First-principles data

| Compound | Symmetry | Case | Functional | Remark | Result |
|---|---|---|---|---|---|
| gas-phase reaction Si(tBu)(OMe)3 → Si(OMe)3 + tBu | - | - | ωB97M-V//PBE0-D3(BJ) | - | bond dissociation enthalpy at 298 K 372.4 kJ/mol; Gibbs energy of reaction at 298 K and 1 bar 311 kJ/mol; Gibbs energy of reaction at 500 K and 1 bar 270 kJ/mol; Gibbs energy of reaction at 700 K and 1 bar 229 kJ/mol |
| saddle point for C migration into the Al-terminated (100) surface of RuAl | - | 1.4 C atoms per nm², between the lowest-energy surface and subsurface (depth ≤ 2.15 Å) sites | rev-vdW-DF2 | - | largest displacement of a host atom 1.26 Å; strain energy of the host lattice 2.19 eV |
| Ga-doped wurtzite Al0.75Sc0.25N with Ga on 8.33% of cation sites | - | 0% biaxially strained (0001) film, disorder represented by a single Al32Sc12Ga4N48 SQS, concerted polarization flip through the flat-layered hexagonal structure | r2SCAN+rVV10 | not checked against measurements | switching barrier 307.5 meV per formula unit; energy of the reversed state relative to the start, with the dopants left in place 5.3 meV per formula unit |
| Ru | P6_3/mmc | Co impurity | RPBE on r2SCAN geometries | the same calculation in r2SCAN missed its lab check on differences between solutes | equilibrium activation energy of diffusion by vacancies, from its most stable site 4.46 eV |
| single Mo atom on freestanding 1T-PtSe2 monolayer with one Se vacancy in the top Se layer | - | - | RPBE on r2SCAN+rVV10 geometries | the same calculation in r2SCAN+rVV10 missed its lab check | energy relative to the free atom (at the transition state for passing through) -1.07 eV; energy relative to an adatom on the pristine sheet (at the transition state for passing through) 0.09 eV |
| P21/c Hf0.5Zr0.5O2 with 6.25% of the cations replaced by Al, charge-balanced by O vacancies at 1.56% site concentration | - | ε_xx = ε_yy = -2% referred to the polar phase's (001) plane, this phase's own lowest-energy orientation, one SQS realization, Hf15Zr15Al2O63 | r2SCAN+rVV10 | not checked against measurements | energy relative to the polar Pca21 film -23.8 meV per formula unit |
| Ca5Au2 | C2/c | r²SCAN geometry, b < c < a setting | PBEsol + Boltzmann transport with a constant relaxation time | the same calculation in r2SCAN missed its lab check on Hall coefficients for a constant mean free path; the mean Hall coefficient's sign depends on the scattering that is assumed | ordinary weak-field Hall coefficient at 295 K (negative if electron-like) (averaged over directions) 0.026 ×10⁻¹⁰ m³/C |
| the gas-phase reaction CH3C(O)OH + cyclo[CH2SiH2CH2SiH2] → CH3SiH2CH2SiH2OC(CH3)O | - | second reactant: a molecular model of a carbosilane ring of two Si; surface modeled: a low-k organosilicate | ωB97X-D3(BJ) | - | Hirshfeld charge on the Si at the reaction site in the product 0.40 e |
| CH3CH2CH2CH3 adsorbed on the Si-terminated C54 TiSi2(111) surface | - | - | r2SCAN+rVV10//rev-vdW-DF2 | the same calculation in rev-vdW-DF2 missed its lab check on binding energies | harmonic free energy of adsorption at 10 Pa (200 °C) 0.74 eV; harmonic free energy of adsorption at 10 Pa (300 °C) 0.95 eV; harmonic free energy of adsorption at 10 Pa (400 °C) 1.17 eV |
| SiF2N(CH3)2* -> SiFN(CH3)2* + F* on RhSi(011) with the MnP structure, Si-terminated, in the b < a < c setting | - | - | optB88-vdW//rev-vdW-DF2 | the same calculation in rev-vdW-DF2 missed its lab check | activation barrier from the adsorbed reactant 0.65 eV |
| m-HfO2 | - | Rh_Hf center, N↑ − N↓ equivalent to 0 μB at q = -3 and 1 μB at q = -4, higher-lying local minimum at q = -3 | DFT-r2SCAN | a lower electronic state was found; one charge is never the lowest (negative U); the host also self-traps holes; such barriers missed their lab check, and real ones can be far lower | classical capture barrier from the configuration-coordinate curves (hole capture at charge -4) 2.27 eV; Marcus capture barrier (hole capture at charge -4) 1.23 eV |
| a-TiO2 with a surface OH coverage of 4.1 per nm² | - | reaction [C6H6N]* + Ru(tmm)(CO)3 → [C6H6N]Ru(tmm)(CO)2* + CO (Ru(tmm)(CO)3 = tricarbonyl(trimethylenemethane)ruthenium) at a full inhibitor layer of aniline (bound by aniline + OH* → C6H6N* + H2O; 2.7 per nm²), 1.46 nm² supercell | rev-vdW-DF2//r2SCAN+rVV10 | not checked against measurements; an unconfirmed saddle; one patch of a glass that a learned potential made | transition-state energy (relative to the separated reactants) 1.18 eV; activation barrier (from the adsorbed state) 1.98 eV |
| Nb5Ni4P4 | I4/m | crystal structure from r2SCAN | DFT-PBEsol | - | ballistic conductance per area (across the (001) plane) 0.358 ×10¹⁵ S/m²; ballistic conductance per area (across the (100) plane) 0.313 ×10¹⁵ S/m²; ballistic conductance per area (across the (110) plane) 0.318 ×10¹⁵ S/m²; ballistic conductance per area (across the (101) plane) 0.352 ×10¹⁵ S/m²; ballistic conductance per area (across the (111) plane) 0.346 ×10¹⁵ S/m² |
| the gas-phase reaction Hf(OiPr)4 + NH3 → Hf(NH2)(OiPr)3 + iPrOH | - | - | transition-state theory on ωB97M-V//PBE0-D3(BJ) | not checked against measurements; the saddle lies below the separated products; the barrier from the reactants' complex may be much higher | log10 of the rate per molecule in s⁻¹ under 100 Pa of the co-reactant (200 °C) -3.5; log10 of the rate per molecule in s⁻¹ under 100 Pa of the co-reactant (300 °C) -2.7; log10 of the rate per molecule in s⁻¹ under 100 Pa of the co-reactant (400 °C) -2.2 |
| amorphous Ga-Zn oxide (Ga:Zn = 1:1) | - | Ga atom (neighbours O at 1.82, 1.85 and 1.94 Å; H at 1.64 Å; nearest metal Ga at 2.92 Å; 1.64 Å from the defect) at an O vacancy holding one H (charge 0; as H on metal; the missing O was bonded to 2 Ga and 1 Zn; nearest metals Ga at 1.8 Å, Zn at 2.0 Å, Ga at 2.9 Å, Zn at 3.0 Å and Zn at 3.1 Å) | HSE06 on r2SCAN geometries | a learned potential made the glass; this form is never the stable one in HSE06 | net s spin on the atom (in its PAW sphere) 0.006 electrons; net p spin on the atom (in its PAW sphere) 0.009 electrons; net d spin on the atom (in its PAW sphere) 0.001 electrons |
| dissociation of surface-bound cyclo[CH(SiCl)CHCHCHCH] into cyclo[CH(Si)CHCHCHCH]* and Cl* on TaSi2(10-12) terminated by Si | - | - | rev-vdW-DF2 | not checked against measurements | reaction energy (each species adsorbed separately) -0.50 eV |
| Ti segregant at the Al-terminated Rh(111)/α-Al2O3(0001) coincidence interface | - | substituting at the Rh site of greatest compression, areal density one solute per 0.75 nm², 3:1 cell matching, rotation angle 30°, Al2O3 in-plane strains of -2.2% and -2.2% | DFT-r2SCAN | not checked against measurements; an idealized interface, with no sites tried inside the Al2O3; the cell's two interfaces act on each other across the thin layer; the host has moments that may be an artifact | segregation energy from a substitutional site in bulk Rh (negative if bound) -0.03 eV |
| 2H-WS2 (P63/mmc) with P on 2.08% of the S sites (7.7×10²⁰ cm⁻³) | - | bulk layered crystal, periodic array of neutral dopants, at the undoped r2SCAN+rVV10 lattice, no spin-orbit coupling | HSE06 on r2SCAN+rVV10 geometries | not checked against measurements | number of free holes per dopant 1; calculated band gap of the undoped host 1.576 eV |
| α-AlF3(01-12) with one added AlF3 unit | - | reaction Al(CO)* + 3 F* → AlF3(CO)(g) at the added Al atom (originally bonded to 5 F), 1.92 nm² cell | r2SCAN+rVV10 | not checked against measurements; a state may be metastable | desorption energy of the etch product 2.69 eV |
| interstitial O in amorphous In-Ga-Zn oxide (In:Ga:Zn = 4:1:1) | - | at a site where it rests at charge 0 as a peroxide ion, with O bonded to In at 2.12 Å, In at 2.29 Å, and O bonded to Ga at 2.07 Å, In at 2.17 Å, In at 2.49 Å | HISS | a learned potential made the glass; not checked against measurements, and a related check on crystals missed; a single hole may be bound too weakly; one site in one model; includes a lasting rearrangement of the glass | transition level below conduction band (-1/-2) 1.71 eV; transition level above valence band (-1/-2) 1.39 eV |
| aqueous cleavage of the Si-Cl bond of Si(OSiH3)3-Cl (a cluster model of SiO2 with leftover Cl) by acid hydrolysis with H3O⁺ | - | associative attack at 1 molar etchant, with 3 more water molecules included explicitly | ωB97M-V/SMD//B3LYP-D4 | this method missed its lab check; probably too high, as the hydronium must stay beside the bond | Gibbs energy of the reactant complex relative to the separated reactants (25 °C) 43.6 kJ/mol; Gibbs energy of the first transition state relative to the separated reactants (Si-O forms, 25 °C) 78.8 kJ/mol; Gibbs energy of the intermediate relative to the separated reactants (adduct, 25 °C) 74.0 kJ/mol; Gibbs energy of the second transition state relative to the separated reactants (Si-Cl breaks and H transfer, 25 °C) 77.3 kJ/mol; Gibbs energy of the product complex relative to the separated reactants (25 °C) 45.8 kJ/mol |
| N on O's site in amorphous Ga-Zn oxide (Ga:Zn = 2:1) | - | at an O site originally bonded to Ga at 1.85 Å, Ga at 1.92 Å, Zn at 2.20 Å, Zn at 2.24 Å | DFT-HSE06 | a learned potential made the glass; not checked against measurements, and a related check on crystals missed; the RPA puts such levels lower in energy; one site in one model; may include the glass's own relaxation | transition level below conduction band (+1/-1) 1.47 eV |
| amorphous SiO2 with 4.1 OH per nm² | - | reaction O-H* + RuO4 → O-RuO3(OH)* at a full inhibitor layer of (dimethylamino)trimethylsilane (bound by SiMe3(NMe2) + H* → SiC3H9* + C2H7N; 2.8 per nm²), less one molecule per cell,, 1.45 nm² cell | HSE06-D3(BJ)//r2SCAN+rVV10 | not checked against measurements; its electronic state is in doubt; one patch of a glass that a learned potential made; the slab has a lower form | reaction energy (from the separated reactants to the adsorbed products) 0.77 eV |
| amorphous Si3N4 surface with 4.3 NH2 nm⁻² and 4.3 NH nm⁻² | - | reaction N-H* + RuCp2 → N-Ru(C5H5)* + CpH (RuCp2 = bis(cyclopentadienyl)ruthenium), 1.16 nm² supercell | optB88-vdW//r2SCAN+rVV10 | r2SCAN+rVV10 missed its lab check on barriers; its edge-sharing tetrahedra may be unusually reactive; one patch of a glass that a learned potential made; the slab has a lower form | activation barrier (from the adsorbed state) 2.37 eV; transition-state energy (relative to the separated reactants) 1.47 eV |
| SnS-type GeSe monolayer | - | -1% in-plane biaxial strain, relaxed starting from a polar phase | HSE06 on r2SCAN+rVV10 geometries | not checked against measurements | in-plane 2D polarization 494 pC/m; effective charge of a metal atom over its polar displacement 4.8 e |
| the gas-phase dissociative electron attachment e⁻ + AlFI2 → AlFI⁻ + I | - | - | CCSD(T)//ωB97X-D3(BJ) | not checked against measurements | thermochemical threshold energy at 0 K 0.95 eV |
| gaseous Zr(NH2) | - | name: amidozirconium | CCSD(T)//ωB97X-D3(BJ) | not checked against measurements; a ground state's spin is unsure; not a one-electron transition, so may not be a spectrum's first strong band | vertical electron affinity 0.36 eV |
| (Mg, Hf)-codoped w-AlN with Mg on 8.33% and Hf on 8.33% of cation sites | - | (0001)-oriented film at +1% biaxial strain, single Al40Mg4Hf4N48 special quasirandom structure | r2SCAN+rVV10 | - | effective coordination number of N 3.9; mean bond length of N 1.922 Å |
| bare amorphous InGaZnO4 | - | Ta atom (bonded to 5 Cl, and to O of the surface) of intact adsorbed TaCl5, coverage 0.86 per nm² | r2SCAN on r2SCAN+rVV10 geometries | one small patch, and a learned potential made the glass; partly dissociated, with a bond stretched by over 18%; a bond of the surface opens; less sure, as electrons probably drifted into a level that the hole pulls down | Bader charge of Ta (with the core hole, counting its charge) 2.33 e; adsorbate's gain of Bader electrons with the core hole (which overstates the charge transfer) 0.39 |
| monoclinic (P21/c) Hf0.5Zr0.5O2 with Gd on 3.12% of the cation sites, Ga on 3.12% of the cation sites and compensating vacancies on 1.56% of the O sites | - | stress-free, one quasi-random Hf15Zr15GdGaO63 cell | r2SCAN+rVV10 | - | density 7.884 g/cm³; effective polar phonon frequency 339 cm-1 |
| aqueous reaction in which a water molecule, assisted by HF, cleaves the Si-Cl bond of SiH3-Cl | - | associative attack at 1 molar etchant, with 3 more water molecules included explicitly | ωB97M-V/C-PCM//B3LYP-D4 | this method missed its lab check; the change with temperature is unreliable | log10 of the Eyring rate per bond in s⁻¹ (80 °C, 1 mol/L of etchant) 6.1 |
| gas-phase dissociative ionization e⁻ + Mg(iPr)Cl → Mg(iPr)⁺ + Cl + 2 e⁻ | - | - | ωB97M-V//ωB97X-D3(BJ) | not checked against measurements | thermochemical threshold energy at 0 K 11.15 eV |